Computed values

trigonal GaInNSb in P3m1 | RPBE+D3 | computed band gap Eg: 0.00 eV
Ti5Ni2PdSi8 in Pm | MACE-MPA-0 (machine-learned potential) | ΔHf: -0.53 eV atom⁻¹
rhombohedral AgNi in R-3m, Pt replacing Ag, substitution level 1/16 | PBE | lattice constant a: 2.746 Å | c lattice constant: 13.14 Å | mean dopant–neighbour distance over the 12 closest atoms: 2.695 Å | volumetric strain based on volume per atom: -0.117 %
WMoS2Se2 in Cm | LDA (remark: doubtful) | electron effective mass: 0.55 mₑ
monoclinic ordered Mg0.5Zn0.5O in Cm | PBEsol | computed largest eigenvalue gap in the neighborhood of the Fermi level: 1.964 eV | computed HOMO-LUMO energy gap ΔEHL: 1.964 eV; vs experiment: Mg0.5Zn0.5O (alloy): band gap = 4.5 eV (film, metastable solid solution)
2H-WSe2 in P6_3/mmc, Cl replacing Se, doped at 1 in 16, biaxially strained by +4.5% in the (0001) plane | LDA (remark: doubtful: it includes the strain energy of another functional's geometry) | substitution energy: 0.73 eV
triclinic ordered SnS1.5Se0.5 in P1 | LDA (remark: doubtful: it relaxed to a cell whose proportions differ from the given one's by over 8%) | mean atomic volume: 26.1 Å3/atom
orthorhombic NiPdGeSi in Pmn2_1 | PET-OMat-S (machine-learned potential) | ΔHf: -0.39 eV atom⁻¹